DFT results

Compound, Space group, Case, Theory, Remark, Result
amorphous In-Ga-Zn oxide (In:Ga:Zn = 1:3:6), -, "O atom (bonded to 4 Zn; 3.21 Å from the defect) at interstitial H (charge +1; as a hydroxyl; nearest metals Zn at 2.2 Å, Zn at 2.4 Å, Zn at 2.4 Å, Ga at 2.6 Å and Zn at 2.8 Å)", DFT-r2SCAN, "not checked against measurements; a learned potential made the glass; includes a lasting rearrangement of the glass; without the cell's charged background, about 0.2 eV higher per unit of positive charge; with the core hole its sign may differ", O 1s BE shift (initial state only) vs. mean O BE of the defect-free film 0.01 eV; initial-state O 1s core-level shift (CLS) from the same atom's binding energy in the pristine structure -0.15 eV
NiCp adsorbed on Al/Ni-terminated NiAl(110) precovered with 12.2 Al per nm², -, lateral cell area: 1.64 nm², rev-vdW-DF2, this method missed its lab check on clean surfaces; the clean surface's cell may differ in width; it binds differently on the clean surface, ΔE_ads relative to the clean surface (positive = weaker adsorption) -0.89 eV
Rh, "Fm-3m, no. 225", "freestanding 1.76 nm thick membrane with (111) surface orientation, made, 8-atomic-layer slab, ordered H adsorption on the top side at a coverage of 8 × 10¹⁴ atoms/cm², conduction along [1-21] at 300 K", PBEsol on rescaled r2SCAN geometries, not checked against measurements; functionals differ widely on its moments; for the clean film: the relaxation wasn't fully converged, "G_bal/G_bal,clean along the same crystal direction 0.971"
"atomic O adsorbed on chlorinated α-Al2O3(0001), with 5.1 terminal Cl and 5.1 bridging OH per nm²", -, 0.73 adsorbates per nm², rev-vdW-DF2//r2SCAN+rVV10, "not checked against measurements; at best metastable, as a reacted form is lower in r2SCAN+rVV10; a bond of the surface opens", "adsorption energy, defined as E(adsorbate/surface) − E(surface) − E(free adsorbate) -2.08 eV; adsorption energy relative to ½ O2 1.00 eV"
Si(111) with one H on each top Si atom, -, "etch step H2O2(g) → H2O (near the surface, with no covalent bond to it) + O (on its neighbour Si and the site's own Si), with the surface's Si-Si (the named bond) parted (the first reaction of H2O2 near the Si-Si back bond of (*Si)3SiH), A = 1.15 nm² per surface cell", transition-state theory on RPBE//r2SCAN+rVV10, r2SCAN+rVV10 missed its lab check on barriers; a structure isn't fully relaxed; another bond may react more easily, "log10 of the rate in s⁻¹ at which a free site reacts over the barrier with the gas at 1 Torr, 25 °C -17.5; log10 of the rate in s⁻¹ at which a free site reacts over the barrier with the gas at 1 Torr, 250 °C -8.9; log10 of the rate in s⁻¹ at which a free site reacts over the barrier with the gas at 1 Torr, 600 °C -4.1"
Gd-doped wurtzite GaN with Gd on 16.7% of cation sites, -, "uniform switching path through layered-hexagonal, (0001) film, ε_biax = +3%, one quasirandom Ga40Gd8N48 cell", r2SCAN+rVV10, this method missed its lab check; real films switch at far lower fields, "forward-switching intrinsic Ec, from the steepest gradient of the energy–polarization path 29.0 MV/cm; intrinsic coercive field from the maximum slope of the switching path, backward 29.1 MV/cm"
Zn at the bcc Mo Σ17 (530)[001] symmetric tilt grain boundary, -, areal solute density 1/0.87 nm⁻², DFT-PBEsol, only its sign in r2SCAN was checked against measurements, "Rice-Wang strengthening energy per solute atom (positive = strengthening, negative = embrittling), solute in its most stable site on either fracture surface -1.33 eV"
Si2N2O, Cmc21, "F on O's site next to interstitial H, charge -2, C1 symmetry", PBEsol at r2SCAN's lattice, the structure may be metastable in r2SCAN, H–Si bond length at the defect 1.592 Å; F–Si bond length at the defect 1.759 Å
Zr-doped polar orthorhombic HfO2 (Pca2₁) with Zr on 50% of cation sites, -, "zero external stress, single Hf16Zr16O64 SQS cell, lowest-lying free (unconstrained) switching path found, 32-f.u. cell", DFT-PBEsol, not checked against measurements, barrier height for polarization switching 56.3 meV per formula unit
zincblende InP, -, "gold atom occupying an indium lattice site, optimal growth conditions for doping, Au at -0.04 eV and In at -0.49 eV on a chemical-potential scale where the pure elements are 0", r2SCAN+rVV10 with HSE06 band edges, not checked against measurements, formation energy at the VBM for charge state 0 1.99 eV; formation energy at the VBM for charge state -1 2.54 eV; formation energy at the VBM for charge state -2 3.52 eV; formation energy with the Fermi level at midgap 1.84 eV
V_O in low-density a-InGaZnO4 (5.53 g/cm³), -, "sample #1, 168 atoms", HSE06 + transition-state theory with r2SCAN prefactors, a learned potential made the glass; not checked against measurements, "Ea(D) of the defect (q = +2, 100–400 °C) 1.43 eV; log₁₀(D₀ / cm² s⁻¹) for charge state +2, 100–400 °C -1.7"
"amorphous silicon nitride with 20 at.% incorporated H (SiN:H, simulated as Si44N62H26)", -, "one Ne atom, saddle point at one simulation cell's bottleneck, Si6N6 ring, centered 1.18 Å from the closest atom of the pristine glass, closest contact Ne···H = 1.85 Å", r2SCAN+rVV10, the glass is a bond-switching model, "guest harm. vib. freq. (highest, glass fixed) 400 cm^-1; 2nd highest guest harmonic frequency in the frozen-host approximation 250 cm^-1"
gas-phase reaction ZnH(hmds) → ZnH + hmds, -, hmds: bis(trimethylsilyl)amido, r2SCAN-D4//PBE0-D3(BJ), not checked against measurements, bond-breaking enthalpy at 298 K 374.6 kJ/mol
rutile-type TiO2 with 1 substitutional Mg on the Ti sublattice and 1 vacancy on the O sublattice per 8-formula-unit cell, -, "most stable configuration found, (101)-oriented film pseudomorphic on MoO2, P1 symmetry, axes of the ideal rutile cell", DFT (LDA), not checked against measurements; for one orientation of the dopants; undoped rutile TiO2 comes out much too soft; includes local shifts around the defects, avg. Ti polar shift ∥ a 0.017 Å; avg. Ti polar shift ∥ b 0.006 Å; average polar displacement of Ti along c 0.095 Å
4H-SiC, P63mc, "Ni on C's site, 4H polytype, quasi-cubic (k) C site, neutral, 1e20 defects/cm³, averaged over directions", HSE06 (partly with r2SCAN force constants) + T-matrix and Boltzmann transport, "the same calculation in r2SCAN missed its lab check; from a small supercell, whose images affect the defect strongly", lattice thermal conductivity κL at 200 K 171 W/m·K; lattice thermal conductivity κL at 400 K 96.1 W/m·K; lattice thermal conductivity κL at 600 K 71.6 W/m·K
bixbyite In2O3, -, "niobium atom occupying an indium lattice site, substituting at Wyckoff site 24d with 6 O around it at a mean 2.19 Å, best-case growth environment for doping, Nb and In chemical potentials -2.75 and -0.02 eV versus their elemental reservoirs", r2SCAN with HSE06 band edges, not checked against measurements, formation energy at the VBM for charge state +2 -5.52 eV; formation energy with the Fermi level at midgap -2.92 eV
amorphous In-Ga-Zn oxide (In:Ga:Zn = 2:3:1), -, "In atom (bonded to 6 O; 3.46 Å from the defect) at interstitial H (charge +1; as a hydroxyl; nearest metals Ga at 2.6 Å, In at 2.6 Å, Ga at 2.7 Å, In at 2.8 Å and In at 3.0 Å)", LAK on r2SCAN geometries, "such values missed their lab check, which had only other elements; a learned potential made the glass; the sign means little, as η is near 1", C_Q (e²qQ/h) of ¹¹⁵In -209 MHz
amorphous Ga-Zn mixed oxide with a molar Ga-to-Zn ratio of 2:1, -, "O atom (bonded to 3 Ga and 1 Zn; 3.63 Å from the defect) at interstitial H (charge +1; as a hydroxyl; nearest metals Zn at 2.2 Å, Zn at 2.4 Å, Zn at 2.5 Å, Ga at 2.7 Å and Zn at 2.9 Å)", HSE06 on r2SCAN geometries, such values missed their lab check; a learned potential made the glass, ¹⁷O quadrupolar coupling constant C_Q -3.47 MHz
the reaction CH2NCCH* → CHCNCH* + H* on Al/Co-terminated CoAl(110), -, -, harmonic transition-state theory on r2SCAN+rVV10//rev-vdW-DF2, the same calculation in rev-vdW-DF2 missed its lab check on barriers; the slab's lower magnetic state isn't used, "log10 kf(200 °C) in s⁻¹ 10.8; log10 kf(300 °C) in s⁻¹ 11.3; log10 kf(400 °C) in s⁻¹ 11.6; log10 kb (s⁻¹ per site, unit coverages) at 300 °C 4.6; base-10 logarithm of the reactive sticking coefficient at 300 °C 0.0"
O interstitial in an Ru(0001)/amorphous Al2O3/Ru(0001) stack, -, "1.4 Å from the outermost electrode layer at interface 2, areal density 10.5×10¹³ cm⁻²", DFT-PBEsol, one site in one model; not checked against measurements, "formation energy at the metal gate Fermi level, chemical potential from O2 molecules -2.99 eV"
"OH at the θ-TaN(0001) surface, fully NH-terminated on the next N sites", -, associative (non-dissociative) adsorption at 1.12 nm⁻², r2SCAN+rVV10, "an idealized termination; at best metastable, as a reacted form is lower in r2SCAN+rVV10; a bond of the surface opens", adsorbate net charge from Bader analysis -0.63 e; change in surface work function due to the adsorbate 0.01 eV; magnitude of the net Hirshfeld spin moment on the adsorbate 0.00 μB
zinc-blende SiGe, F-43m, "interstitial B, an ordered alloy, charge 0, spin 1/2, about Cs symmetry, nucleus: Si with 4 Ge at 2.32 to 2.41 Å, 2.32 Å from the atom with the most spin, mean of 2 alike", PBEsol on HSE06 geometries, this charge is never the stable one; the isotropic part lacks core polarization, isotropic hyperfine constant a(²⁹Si) -21.3 MHz; ²⁹Si anisotropic hyperfine parameter b (with A∥ = a + 2b) -1.88 MHz
amorphous Ga-Zn mixed oxide with a molar Ga-to-Zn ratio of 1:1, -, "Ga atom (neighbours O at 1.83, 1.88 and 1.90 Å; H at 1.56 Å; nearest metal Zn at 2.95 Å; 1.56 Å from the defect) at an O vacancy holding two H (charge +2; as one H on metal and a hydroxyl; the missing O was bonded to 2 Ga and 2 Zn; nearest metals Ga at 1.8 Å, Zn at 2.6 Å, Zn at 2.9 Å, Ga at 3.0 Å and Zn at 3.1 Å)", DFT-r2SCAN, "not checked against measurements; a learned potential made the glass; without the cell's charged background, about 0.2 eV higher per unit of positive charge; with the core hole its sign may differ", Ga 1s BE shift (initial state only) vs. mean Ga BE of the defect-free film 0.08 eV; initial-state Ga 1s core-level shift (CLS) from the same atom's binding energy in the pristine structure 0.04 eV
(101) surface of α-cristobalite SiO2 at a coverage of 4.9 NH2 nm⁻², -, "reaction N-H* + AlMe3 → N-AlMe2* + CH4 (first ligand exchange), lateral cell size 1.63 nm²", transition-state theory on rev-vdW-DF2//r2SCAN+rVV10, "r2SCAN+rVV10 missed its lab check on barriers; the surface is metastable, as it has a lower form", log10 of the rate constant (s⁻¹) for reaction from the adsorbed state at 100 °C -2.8; log10 of the rate constant (s⁻¹) for reaction from the adsorbed state at 200 °C 0.3; log10 of the rate constant (s⁻¹) for reaction from the adsorbed state at 300 °C 2.3; log10 of the rate constant (s⁻¹) for reaction from the adsorbed state at 400 °C 3.7
reaction cyclo[C(CH3)N(CH3)SiN(CH3)]* → SiN(C(CH3)(NCH3))(CH3)* on Ir(111), -, -, rev-vdW-DF2, -, nitrogen-silicon distance in the activated complex (bond being broken) 2.48 Å; magnitude of the TS imaginary frequency with the slab atoms held fixed 191 cm^-1; net charge on the adsorbate at the saddle point (Bader partitioning) 0.39 e; ZPVE correction to the forward barrier height -0.04 eV
monoclinic HfO2, P21/c, "vacancy of O, on the O site with 3 Hf neighbours at a mean 2.08 Å, net spin 0 μB at charge +2 and 1 μB at charge +1", DFT-r2SCAN, such values missed their lab check, "E_rel (q = +2, from the q = +1 geometry) 1.19 eV; Huang–Rhys factor on the q = +2 potential energy surface, starting from the q = +1 structure 41; effective phonon energy ħΩ in charge state +2, along the +2/+1 configuration coordinate 24 meV; E_rel (q = +1, from the q = +2 geometry) 1.18 eV; Huang–Rhys factor on the q = +1 potential energy surface, starting from the q = +2 structure 40; effective phonon energy ħΩ in charge state +1, along the +2/+1 configuration coordinate 25 meV"
gaseous COBr, -, name: bromooxocarbon, B2GP-PLYP-D3(BJ)//ωB97X-D3(BJ), not checked against measurements, ionization energy without geometry relaxation 10.10 eV; electron affinity at the fixed neutral geometry 2.09 eV; adiabatic electron affinity (anion is a weakly bound complex of fragments) 3.44 eV; vertical photodetachment energy of the anion (loosely associated fragments) 3.34 eV
extra Zn atom in OSG (SiCOH) in which one quarter of the bridges are CH2, -, "defect charge +2, energetically preferred site of each cell, arithmetic mean over cells", DFT-r2SCAN, this method missed its lab check; the glass is a bond-switching model, minimum interatomic distance to Zn 1.96 Å
bilayer of H-WSTe (Te-W-S from the bottom) on MoSe2 midway between AbA BcB and AbA CaC stacking, -, "stacking notation starts at the bottom, capitals mark anions, common in-plane lattice imposed on the layers", DFT (LDA), not checked against measurements, total energy referenced to the AbA BcB-stacked structure 12.42 meV per unit cell; vertical distance between the nearest atomic planes of adjacent layers 3.404 Å; electrostatic potential offset between vacuum plateaus (top minus bottom) -1202.9 mV
monoclinic ZrO2, -, "chlorine atom occupying an oxygen lattice site, charge state -1, at the O site coordinated by 3 Zr at 2.05–2.16 Å", DFT-r2SCAN, such values missed their lab check, "O 1s EB(defective) − EB(pristine) in the initial-state picture for an atom 2.6 Å from the defect centre -0.26 eV; oxygen 1s initial-state core-level shift (CLS) in binding energy with respect to the pristine crystal, for the one atom with the lower value among 2 inequivalent types 2.7 Å from the center of the defect -0.23 eV; O 1s BE(defective) − BE(pristine), initial state only, single atom, higher-valued of 2 kinds of site at 2.7 Å from the defect centre 0.00 eV; oxygen 1s initial-state core-level shift (CLS) in binding energy with respect to the pristine crystal, for the one atom with the lower value among 2 inequivalent types 2.8 Å from the center of the defect -0.10 eV; O 1s BE(defective) − BE(pristine), initial state only, single atom, higher-valued of 2 kinds of site at 2.8 Å from the defect centre 0.03 eV; O 1s EB(defective) − EB(pristine) in the initial-state picture for an atom 2.9 Å from the defect centre -0.23 eV"
pair of neutral S and Sc atoms in vacuum, -, "state: lowest found, energy reference: free atoms", scalar-relativistic MP2, not checked against measurements, interatomic potential at 2 Å -4.733 eV
"HexSH adsorbed on Ru(0001), with a quarter layer of O in hcp hollows (2×2)", -, associative (non-dissociative) adsorption at 0.99 nm⁻², vdW-DF2, -, "shortest interfacial S-Ru bond, adsorbate S to substrate Ru 2.55 Å"